Simulation summary

* the gas-phase dissociative ionization e⁻ + SiMe2(OMe) → SiMe2⁺ + OCH3 + 2 e⁻: CCSD(T)//ωB97X-D3(BJ) (remark: not checked against measurements) 0 K thermochemical threshold energy 11.62 eV
* gas-phase dissociative ionization e⁻ + Hf(NH2)(NMe2)3 → Hf(NMe2)3 + NH2⁺ + 2 e⁻: r²SCAN-D4//ωB97X-D3(BJ) (remark: not checked against measurements) 0 K thermochemical threshold energy 15.49 eV